DFT results

A surface O atom (bonded to 2 H and Zr; donating an H bond to O, donating an H bond to S; 0.6 Å above the adsorbate-free surface's top heavy atom) beside reacted H2S (split into SH (on Zr) and H (on O)) on hydroxylated monoclinic ZrO₂(-111) surface (4.5 bridging OH/nm²) (areal coverage of 0.75 per square nanometer) was studied in r²SCAN+rVV10 (remark: other products may be lower), where its internuclear distance of the oxygen-hydrogen bond equals 0.98 Å, its internuclear distance of the oxygen-zirconium bond equals 2.34 Å, its H···acceptor distance of the hydrogen bond donated to O equals 2.01 Å and its H···acceptor distance of the hydrogen bond donated to S equals 2.39 Å.
the reaction cyclo[CCCHCHCH]* → CHCHCHCC* on Al-terminated RuAl(100) precovered with 5.6 Cl per nm² (in-plane cell area 1.07 nm²) was studied in RPBE//rev-vdW-DF2 (remark: the surface itself rearranges; the search may have missed a lower arrangement of the layer), where its reverse activation barrier from the adsorbed product equals 0.61 eV.
Ga/Nb co-substituted Pca2₁ HfO₂ (Ga on 12.5% of cation sites, Nb on 12.5% of cation sites) (all stresses relaxed to zero, one SQS model Hf₂₄Ga₄Nb₄O₆₄, homogeneous (not domain-wall) switching with polar and spacer layers swapped) was studied in LDA (remark: not checked against measurements), where its barrier height for polarization switching equals 66.6 meV per formula unit, its energy of the polarization-reversed state with respect to the starting state, for a fixed dopant arrangement equals 12.7 meV per formula unit and its c-axis spontaneous polarization, half the polarization change on switching equals 49.3 μC/cm².
Within PBEsol, La-doped tetragonal (P42/nmc) Hf₀.₅Zr₀.₅O₂ with La on 12.5% of cation sites and compensating vacancies on 3.12% of O sites (-2% biaxial strain relative to the polar phase's (001) plane, lowest-energy orientation for this phase, one Hf₁₄Zr₁₄La₄O₆₂ SQS cell) (remark: the same calculation in r2SCAN+rVV10 missed its lab check; the tetragonal cell is distorted, and is tetragonal only on average) is found to have an average low-frequency dielectric constant at constant strain of 32.9, a static ε33^S/ε0 (axis 3 along both the film normal and the fourfold axis) of 31.0, a lowest principal low-frequency permittivity at constant strain, electronic plus ionic of 28.7, a middle principal static relative permittivity at fixed strain of 32.8 and a highest principal component of the static clamped-strain permittivity of 37.3.
gaseous SnF2Cl2 (name: dichlorodifluorotin) was studied in ωB97M-V//ωB97X-D3(BJ), where its Cl(3p) character of the attached electron's orbital at the anion's equilibrium geometry equals 39 %, its Sn(5s) character of the attached electron's orbital at the anion's equilibrium geometry equals 37 %, its Sn(5p) character of the attached electron's orbital at the anion's equilibrium geometry equals 12 %, its F(2p) character of the attached electron's orbital at the anion's equilibrium geometry equals 7 % and its root-mean-square radius of the excess electron's orbital at the optimized anion geometry equals 2.2 Å.
Within harmonic transition-state theory on r²SCAN+rVV10//rev-vdW-DF2, the dissociation step *SiH₃SiH₂SiH₂ → *SiH₂SiH₂ + *SiH₃ on the (100) facet of CoSi terminated by both Co and Si (remark: the same calculation in rev-vdW-DF2 missed its lab check on barriers; the slab's lower magnetic state isn't used) is found to have a log10 of the backward rate constant in site⁻¹ s⁻¹ at 300 °C and unit coverages of 8.8.
The reaction O-H* + HfCpCl3 → O-HfCl3* + CpH (HfCpCl3 = trichloro(cyclopentadienyl)hafnium) on amorphous MoO₃ slab with a surface OH density of 4.1 per nm², modeling the native oxide on molybdenum (1.46 nm² supercell, gas pressure 10 Pa) was studied in transition-state theory on rev-vdW-DF2//r²SCAN+rVV10 (remark: this method missed its lab check on sticking probabilities; one patch of a glass that a learned potential made; with estimated vibrations), where its log10 of the net turnover frequency in s⁻¹ at 150 °C, neglecting competing reactions equals -7.5, its log10 of the net turnover frequency in s⁻¹ at 250 °C, neglecting competing reactions equals -6.5, its log10 of the net turnover frequency in s⁻¹ at 350 °C, neglecting competing reactions equals -5.7 and its log10 of the net turnover frequency in s⁻¹ at 450 °C, neglecting competing reactions equals -5.2.
Within r²SCAN+rVV10, the reaction HfCl4 → HfCl3* + Cl* at a full inhibitor layer of bis(dimethylamino)dimethylsilane (bound by SiMe2(NMe2)2 → SiC4H12N* + C2H6N*; 1.1 per nm²) on clean TiN(100) (A = 1.78 nm² per cell) is found to have a transition-state Bader charge of the reacting Hf atom of 2.28 e and a transition-state Bader charge of the reacting Cl atom of -0.74 e.
Within r²SCAN+rVV10, one Al atom on free-standing monolayer 1H-MoS2 with two neighbouring S vacancies in the upper face (at the transition state for passing through) is found to have a h above the central plane of the sheet of -0.51 Å, a QB(Al) of 1.88 e, an atomic moment of aluminum by Hirshfeld analysis of 0.04 μB, a total spin magnetic moment of 1 μB, a nearest-neighbor Al–S distance of 2.12 Å and a nearest-neighbor Al–Mo distance of 2.37 Å.
Within r²SCAN+rVV10, benzaldehyde adsorbed on α-cristobalite SiO2(101) with 4.9 single silanols per nm² (non-dissociative adsorption, θ = 0.61 nm⁻²) is found to have a Bader charge on the adsorbate (net, positive for electron loss) of 0.05 e and a change in vacuum level on adsorption of -0.46 eV.
Within r2SCAN, C on Ga's site at the Ga core of the 30° Shockley partial in GaAs (space group F-43m) (Burgers vector 1/6⟨112⟩, line along ⟨110⟩, glide plane (111), core structure: glide set, with its core atoms paired along the line, one defect per 16.0 Å of line) (remark: this method missed its lab check in Si; includes the potential of a charged line, which depends on the cell) is found to have a defect–dislocation binding energy for q = +1, positive for attraction of 1.33 eV.
Within PBE0-D3(BJ), gaseous Mn(tfac)2 (tfac: trifluoroacetylacetonato) is found to have an interatomic distance between the central manganese atom and the oxygen atom of the ligand of 2.025 Å, a partial charge on the central Mn from IAO population analysis of 1.42 e and a q(Mn) of the central atom from Bader analysis of 1.55 e.
Within HSE06 (partly with r²SCAN force constants) + T-matrix and Boltzmann transport, arsenic in an interstitial position in bixbyite indium oxide (space group Ia-3) (defect charge +3, carrier-phonon scattering not included) (remark: the same calculation in r2SCAN missed its lab check on dopants that give free carriers; the defect's scattering is probably a little low; rough, as an atom is too loosely held to be harmonic) is found to have a critical defect concentration for a 10% drop in κL at 300 K of 3e+18 cm^-3 and a critical defect concentration for a 50% drop in κL at 300 K of 5.8e+19 cm^-3.
the gas-phase dissociative ionization e⁻ + IrCp(chd) → Ir(chd)⁺ + Cp + 2 e⁻ (chd: 1,3-cyclohexadiene) was studied in B2GP-PLYP-D3(BJ)//ωB97X-D3(BJ) (remark: not checked against measurements), where its minimum energy thermochemically required for the reaction at 0 K equals 11.68 eV.
the [RuF₄(H₂O)₂] species in an aqueous medium (triplet state, octahedral geometry) was studied in ωB97M-V/SMD//B3LYP-D4 with no outer waters, where its highest occupied molecular orbital (HOMO) energy equals -10.482 eV, its energy of the lowest unoccupied molecular orbital (which may be diffuse) equals -1.726 eV, its continuum-model energy of solvation equals -181.0 kJ/mol and its total dipole μ_tot equals 13.46 D.
the reaction CH3N(CH3)CH2C(CH3)O* + O* → CH3N(CH3)CH2C(CH2)O* + OH* on Cu(111) was studied in optB88-vdW//rev-vdW-DF2 (remark: not checked against measurements), where its ΔrE for separately adsorbed species equals -0.28 eV.
The reaction N(surface) + 3 HCl(g) → 3 Cl(surface) + NH3(g) on initially adsorbate-free β-Si₃N₄(0001) surface in a rearranged configuration, with N atoms replaced at an areal density of 2.0 nm⁻², each by 3 Cl (surface area of 1.50 nm² per cell) was studied in RPBE//r²SCAN+rVV10 (remark: not checked against measurements; a rebuilt layer, which a real surface needn't reach; its edge-sharing tetrahedra may be unusually reactive), where its average reaction energy from zero to this coverage equals -6.18 eV and its mean differential reaction energy over the coverage step from 1.3 per nm² to this coverage equals -6.61 eV.
A Zn atom (bonded to 4 O at 1.90 to 2.06 Å) in amorphous 2:1:2 indium-gallium-zinc oxide (quenched structure 4, no defects) was studied in r2SCAN (remark: such values missed their lab check; a learned potential made the glass), where its QCC C_Q for Zn-67 equals 19.9 MHz and its η (EFG) equals 0.56.
Within scalar-relativistic r²SCAN, a neutral N atom interacting with a neutral Co atom in vacuum (most stable electronic state found) is found to have an E_HOMO at R = 0.9 Å of -3.74 eV, an E_HOMO at R = 1 Å of -3.90 eV, an E_HOMO at R = 1.1 Å of -4.14 eV, an E_HOMO at R = 1.2 Å of -4.41 eV, an E_HOMO at R = 1.3 Å of -4.68 eV and an E_HOMO at R = 1.4 Å of -5.49 eV.
Within r²SCAN+rVV10//rev-vdW-DF2, the reaction Al(acac)(CH3)* → Al(acac)* + CH3* on Al/Co-terminated CoAl(110) (acac: acetylacetonate) (remark: the same calculation in rev-vdW-DF2 missed its lab check; the program warned about an electronic state; the slab's lower magnetic state isn't used) is found to have a forward activation barrier from the adsorbed reactant of 0.52 eV.
The reaction O-H* + WCl5 → O-WCl4* + HCl at a full inhibitor layer of aniline (bound by aniline + OH* → C6H6N* + H2O; 4.5 per nm²) on a-Al₂O₃ (7.2 OH/nm²) (1.11 nm² supercell, gas pressure 10 Pa) was studied in transition-state theory on HSE06-D3(BJ)//r²SCAN+rVV10 (remark: not checked against measurements; from a constrained structure, not a true saddle; its electronic state is in doubt; one patch of a glass that a learned potential made; the slab has a lower form; with estimated vibrations), where its log10[k(400 °C)/s⁻¹] for the adsorbed precursor state reacting equals -10.1.
gaseous CoS2 (name: cobalt disulfide) was studied in r²SCAN-D4//ωB97X-D3(BJ) (remark: not checked against measurements; a ground state's spin is unsure), where its ionization energy without geometry relaxation equals 9.15 eV, its adiabatic ionisation potential (AIP) for forming the rearranged cation equals 7.30 eV, its vertical electron affinity equals 3.56 eV, its EA (adiabatic) equals 3.62 eV and its vertical photodetachment energy of the anion equals 3.64 eV.
A substitutional tin impurity at the arsenic site in cubic ordered In₀.₇₅Al₀.₂₅As (space group P-43m) (chemically ordered alloy) was studied in HSE06 (remark: not checked against measurements), where its zero-phonon line energy E_ZPL for capture of an electron by the defect with charge 0 equals 0.53 eV, its relaxation energy for electron capture in charge state 0 equals 0.21 eV, its mean phonon energy Eph for capture of an electron by the 0 charge state equals 21 meV, its lower bound on the HR factor for electron capture at charge 0 equals 10.1, its classical barrier for nonradiative electron capture in the 0 charge state equals 0.12 eV and its Eem (radiative e⁻ capture, initial charge 0) equals 0.32 eV.
Within r2SCAN, cleavage along a (111) plane doped with N at Si sites in cubic Si (silicon) (space group Fd-3m) (Γ_N = 1.95 nm⁻² (1 per 4 primitive 2D cells), cell charge q = 0, cleaved between atomic planes spaced by 2.36 Å) (remark: not checked against measurements) is found to have a change in the work of rigid separation from the pure host value, per nitrogen atom of -0.29 eV, a σ_max of the rigid traction–separation curve of 24.0 GPa and a relative change in cohesive strength (peak traction) vs. the pure crystal of 7.7 %.